First-principles data

| crystal | system | method | remark | As 3d5/2 core-level binding energy (CLBE, from the surface's pre-adsorption vacuum level, aligned to one measured peak) [eV] |
|---|---|---|---|---|
| bare In0.5Ga0.5As(110) | surface As atom (bonded to 2 Ga and In, and to Ga of the adsorbate; 0.4 Å below the adsorbate-free surface's top heavy atom) beside reacted GaMe3 (split into C2H6Ga (on As) and CH3 (on Ga)), coverage 0.69 per nm² | HSE06 ΔSCF on r²SCAN+rVV10 geometries | its lab check passed, but had no case like this; the alloy is an ordered stand-in; its calibration, in a metal, may not carry over; other products may be lower | 45.73 |
| clean Ge(100)-p(2×2) with buckled dimers | As atom (bonded to 3 H, and to Ge of the surface) of intact adsorbed AsH3, coverage 0.78 per nm² | PBEsol ΔSCF on r²SCAN+rVV10 geometries | its lab check passed, but had no case like this; its calibration, in a metal, may not carry over; at best metastable, as a reacted form is lower | 48.04 |